Simulation summary

Compound & Case & Method & Remark & ΔE$_{B}$(O 1s) with respect to the pristine-film O average [eV] \\
\hline
a-InGaZnO$_{4}$ (low density, 4.75 g/cc) & O atom (neighbours In at 2.09 Å (which has 5 O), In at 2.12 Å (5 O), In at 2.15 Å (4 O); 2.46 Å from the defect) at an O vacancy (charge 0; the missing O was bonded to 3 In; nearest metals In at 1.7 Å, In at 1.9 Å, In at 2.0 Å, Zn at 3.1 Å and Zn at 3.4 Å) & r2SCAN ΔSCF & not checked against measurements; a learned potential made the glass & -0.78 \\